Calculated properties

gas-phase reaction AlH2(nPr) → AlH2 + nPr by PBE0-D3(BJ) → d(Al-C) to the leaving ligand in the reactant 1.959 Å, overall Wiberg-Mayer bond order between the leaving ligand and the rest of the complex 0.84, relaxed force constant of the bond that breaks 220 N/m, total Bader charge of the departing ligand in the reactant complex -0.74 e, non-ZPE-corrected dissociation energy to fragments in their unrelaxed geometries 359 kJ mol⁻¹
gas-phase reaction Al(vinyl)3 → Al(vinyl)2 + vinyl by PBE0-D3(BJ) → d(Al-C) to the leaving ligand in the reactant 1.943 Å, overall Wiberg-Mayer bond order between the leaving ligand and the rest of the complex 0.84, relaxed force constant of the bond that breaks 245 N/m, total Bader charge of the departing ligand in the reactant complex -0.77 e, non-ZPE-corrected dissociation energy to fragments in their unrelaxed geometries 408 kJ mol⁻¹